Calculated properties

G0W0@ωB97X-D3(BJ)//ωB97X-D3(BJ) gives gaseous Mo(CO)5(py) (name: pentacarbonyl(pyridine)molybdenum) (remark: not checked against measurements) an ionisation energy of occupied level 19, counted from the highest, degenerate levels grouped of 17.6 eV, an ionisation energy of occupied level 20, counted from the highest, degenerate levels grouped of 18.3 eV, an ionisation energy of occupied level 21, counted from the highest, degenerate levels grouped of 18.5 eV, an ionisation energy of occupied level 22, counted from the highest, degenerate levels grouped of 18.8 eV, an ionisation energy of occupied level 23, counted from the highest, degenerate levels grouped of 21.4 eV and an ionisation energy of occupied level 24, counted from the highest, degenerate levels grouped of 25.1 eV.
G0W0@ωB97X-D3(BJ)//ωB97X-D3(BJ) gives gaseous IrH(PF3)4 (name: hydridotetrakis(trifluorophosphine)iridium) (remark: not checked against measurements) an ionisation energy of occupied level 19, counted from the highest, degenerate levels grouped of 40.1 eV.
G0W0@ωB97X-D3(BJ)//ωB97X-D3(BJ) predicts that gaseous iPrCp (name: isopropylcyclopentadienyl radical) (remark: not checked against measurements) has an ionisation energy of occupied level 19, counted from the highest, degenerate levels grouped of 21.7 eV, an ionisation energy of occupied level 20, counted from the highest, degenerate levels grouped of 22.4 eV, an ionisation energy of occupied level 21, counted from the highest, degenerate levels grouped of 25.2 eV and an ionisation energy of occupied level 22, counted from the highest, degenerate levels grouped of 26.7 eV.
G0W0@ωB97X-D3(BJ)//ωB97X-D3(BJ) gives gaseous ZrCl4(OMe2) (name: tetrachloro(dimethyl ether)zirconium) (remark: not checked against measurements) an ionisation energy of occupied level 19, counted from the highest, degenerate levels grouped of 24.7 eV, an ionisation energy of occupied level 20, counted from the highest, degenerate levels grouped of 33.5 eV and an ionisation energy of occupied level 21, counted from the highest, degenerate levels grouped of 38.6 eV.
G0W0@ωB97X-D3(BJ)//ωB97X-D3(BJ) gives gaseous InMe(OtBu) (name: (tert-butoxo)(methyl)indium) (remark: not checked against measurements) an ionisation energy of occupied level 19, counted from the highest, degenerate levels grouped of 24.6 eV and an ionisation energy of occupied level 20, counted from the highest, degenerate levels grouped of 29.3 eV.
G0W0@ωB97X-D3(BJ)//ωB97X-D3(BJ) gives gaseous CrO2H(NMe2) (name: (dimethylamido)hydridodioxochromium) (remark: not checked against measurements) an ionisation energy of occupied level 19, counted from the highest, degenerate levels grouped of 28.8 eV.
G0W0@ωB97X-D3(BJ)//ωB97X-D3(BJ) gives gaseous hmds (name: bis(trimethylsilyl)aminyl radical) (remark: not checked against measurements) an ionisation energy of occupied level 19, counted from the highest, degenerate levels grouped of 22.6 eV, an ionisation energy of occupied level 20, counted from the highest, degenerate levels grouped of 22.9 eV, an ionisation energy of occupied level 21, counted from the highest, degenerate levels grouped of 24.1 eV and an ionisation energy of occupied level 22, counted from the highest, degenerate levels grouped of 25.2 eV.
G0W0@ωB97X-D3(BJ)//ωB97X-D3(BJ) predicts that gaseous dmp (name: 3-dimethylaminopropyl radical) (remark: not checked against measurements) has an ionisation energy of occupied level 19, counted from the highest, degenerate levels grouped of 28.5 eV.
G0W0@ωB97X-D3(BJ)//ωB97X-D3(BJ) gives gaseous iPr-amd (name: the neutral radical of the N,N'-diisopropylacetamidinato ligand) (remark: not checked against measurements) an ionisation energy of occupied level 19, counted from the highest, degenerate levels grouped of 17.4 eV, an ionisation energy of occupied level 20, counted from the highest, degenerate levels grouped of 19.1 eV, an ionisation energy of occupied level 21, counted from the highest, degenerate levels grouped of 19.9 eV, an ionisation energy of occupied level 22, counted from the highest, degenerate levels grouped of 22.4 eV, an ionisation energy of occupied level 23, counted from the highest, degenerate levels grouped of 23.1 eV and an ionisation energy of occupied level 24, counted from the highest, degenerate levels grouped of 23.7 eV.
G0W0@ωB97X-D3(BJ)//ωB97X-D3(BJ) predicts that gaseous MoF4(OH) (name: tetrafluoro(hydroxo)molybdenum) (remark: not checked against measurements) has an ionisation energy of occupied level 19, counted from the highest, degenerate levels grouped of 37.5 eV.
G0W0@ωB97X-D3(BJ)//ωB97X-D3(BJ) predicts that gaseous YPhCl2 (name: dichloro(phenyl)yttrium) (remark: not checked against measurements) has an ionisation energy of occupied level 19, counted from the highest, degenerate levels grouped of 26.6 eV and an ionisation energy of occupied level 20, counted from the highest, degenerate levels grouped of 33.2 eV.
G0W0@ωB97X-D3(BJ)//ωB97X-D3(BJ) predicts that gaseous Ir(Me-amd)(cod) (name: (1,5-cyclooctadiene)(N,N'-dimethylacetamidinato)iridium) (remark: not checked against measurements) has an ionisation energy of occupied level 19, counted from the highest, degenerate levels grouped of 16.7 eV, an ionisation energy of occupied level 20, counted from the highest, degenerate levels grouped of 17.3 eV, an ionisation energy of occupied level 21, counted from the highest, degenerate levels grouped of 17.7 eV, an ionisation energy of occupied level 22, counted from the highest, degenerate levels grouped of 19.1 eV, an ionisation energy of occupied level 23, counted from the highest, degenerate levels grouped of 20.9 eV and an ionisation energy of occupied level 24, counted from the highest, degenerate levels grouped of 21.1 eV.
G0W0@ωB97X-D3(BJ)//ωB97X-D3(BJ) predicts that gaseous TiCp(OMe)3 (name: (cyclopentadienyl)trimethoxotitanium) (remark: not checked against measurements) has an ionisation energy of occupied level 19, counted from the highest, degenerate levels grouped of 27.3 eV and an ionisation energy of occupied level 20, counted from the highest, degenerate levels grouped of 29.6 eV.
G0W0@ωB97X-D3(BJ)//ωB97X-D3(BJ) predicts that gaseous IrCp(CO)(SMe2) (name: carbonyl(cyclopentadienyl)(dimethyl sulfide)iridium) (remark: not checked against measurements) has an ionisation energy of occupied level 19, counted from the highest, degenerate levels grouped of 15.8 eV, an ionisation energy of occupied level 20, counted from the highest, degenerate levels grouped of 17.5 eV, an ionisation energy of occupied level 21, counted from the highest, degenerate levels grouped of 17.9 eV, an ionisation energy of occupied level 22, counted from the highest, degenerate levels grouped of 17.9 eV, an ionisation energy of occupied level 23, counted from the highest, degenerate levels grouped of 18.0 eV and an ionisation energy of occupied level 24, counted from the highest, degenerate levels grouped of 20.2 eV.
G0W0@ωB97X-D3(BJ)//ωB97X-D3(BJ) predicts that gaseous Ru(chd)(CO)2 (name: dicarbonyl(1,3-cyclohexadiene)ruthenium) (remark: not checked against measurements) has an ionisation energy of occupied level 19, counted from the highest, degenerate levels grouped of 24.0 eV, an ionisation energy of occupied level 20, counted from the highest, degenerate levels grouped of 26.3 eV and an ionisation energy of occupied level 21, counted from the highest, degenerate levels grouped of 34.0 eV.
G0W0@ωB97X-D3(BJ)//ωB97X-D3(BJ) gives gaseous SiF2(OEt) (name: ethoxodifluorosilicon) (remark: not checked against measurements) an ionisation energy of occupied level 19, counted from the highest, degenerate levels grouped of 24.9 eV, an ionisation energy of occupied level 20, counted from the highest, degenerate levels grouped of 31.9 eV, an ionisation energy of occupied level 21, counted from the highest, degenerate levels grouped of 37.3 eV and an ionisation energy of occupied level 22, counted from the highest, degenerate levels grouped of 37.8 eV.
G0W0@ωB97X-D3(BJ)//ωB97X-D3(BJ) predicts that gaseous OsCl4 (name: osmium tetrachloride) (remark: not checked against measurements; a ground state's spin is unsure) has an ionisation energy of occupied level 19, counted from the highest, degenerate levels grouped of 15.7 eV, an ionisation energy of occupied level 20, counted from the highest, degenerate levels grouped of 25.3 eV and an ionisation energy of occupied level 21, counted from the highest, degenerate levels grouped of 25.9 eV.
G0W0@ωB97X-D3(BJ)//ωB97X-D3(BJ) gives gaseous GeCl2(OtBu) (name: (tert-butoxo)dichlorogermanium) (remark: not checked against measurements) an ionisation energy of occupied level 19, counted from the highest, degenerate levels grouped of 15.9 eV, an ionisation energy of occupied level 20, counted from the highest, degenerate levels grouped of 16.2 eV, an ionisation energy of occupied level 21, counted from the highest, degenerate levels grouped of 17.2 eV, an ionisation energy of occupied level 22, counted from the highest, degenerate levels grouped of 19.4 eV, an ionisation energy of occupied level 23, counted from the highest, degenerate levels grouped of 22.8 eV and an ionisation energy of occupied level 24, counted from the highest, degenerate levels grouped of 24.9 eV.
G0W0@ωB97X-D3(BJ)//ωB97X-D3(BJ) gives gaseous TaF4(NHtBu) (name: (tert-butylamido)tetrafluorotantalum) (remark: not checked against measurements) an ionisation energy of occupied level 19, counted from the highest, degenerate levels grouped of 16.7 eV, an ionisation energy of occupied level 20, counted from the highest, degenerate levels grouped of 17.1 eV, an ionisation energy of occupied level 21, counted from the highest, degenerate levels grouped of 17.2 eV, an ionisation energy of occupied level 22, counted from the highest, degenerate levels grouped of 19.2 eV, an ionisation energy of occupied level 23, counted from the highest, degenerate levels grouped of 22.9 eV and an ionisation energy of occupied level 24, counted from the highest, degenerate levels grouped of 24.8 eV.
G0W0@ωB97X-D3(BJ)//ωB97X-D3(BJ) gives gaseous HfCp(NMe2)2 (name: (cyclopentadienyl)bis(dimethylamido)hafnium) (remark: not checked against measurements) an ionisation energy of occupied level 19, counted from the highest, degenerate levels grouped of 26.7 eV, an ionisation energy of occupied level 20, counted from the highest, degenerate levels grouped of 26.9 eV, an ionisation energy of occupied level 21, counted from the highest, degenerate levels grouped of 38.9 eV and an ionisation energy of occupied level 22, counted from the highest, degenerate levels grouped of 39.2 eV.
G0W0@ωB97X-D3(BJ)//ωB97X-D3(BJ) predicts that gaseous RhCp(CO)(NMe3) (name: carbonyl(cyclopentadienyl)(trimethylamine)rhodium) (remark: not checked against measurements) has an ionisation energy of occupied level 19, counted from the highest, degenerate levels grouped of 17.2 eV, an ionisation energy of occupied level 20, counted from the highest, degenerate levels grouped of 17.6 eV, an ionisation energy of occupied level 21, counted from the highest, degenerate levels grouped of 17.6 eV, an ionisation energy of occupied level 22, counted from the highest, degenerate levels grouped of 17.7 eV, an ionisation energy of occupied level 23, counted from the highest, degenerate levels grouped of 20.5 eV and an ionisation energy of occupied level 24, counted from the highest, degenerate levels grouped of 22.1 eV.